First-principles data

At the r2SCAN+rVV10 level, one CO2 molecule in bond-switching model of amorphous SiO2 at normal density (at one cell's bottleneck, in a ring of 8 Si and 8 O atoms, centred 2.11 Å from the nearest atom of the undisturbed glass, closest contact C to O 2.44 Å, at the transition state) (remark: the glass is a bond-switching model) shows a harmonic wavenumber ν̃ of the highest-frequency guest mode in a rigid glass matrix of 2400 cm-1, a harmonic wavenumber ν̃ of the 2nd highest guest mode in a rigid glass matrix of 1350 cm-1, a guest harm. vib. freq. (3rd highest, glass fixed) of 640 cm-1, a harmonic vibrational frequency of the guest's 4th highest mode with the glass atoms frozen of 620 cm-1, a harmonic vibrational frequency of the guest's 5th highest mode with the glass atoms frozen of 290 cm-1 and a harmonic vibrational frequency of the guest's 6th highest mode with the glass atoms frozen of 240 cm-1.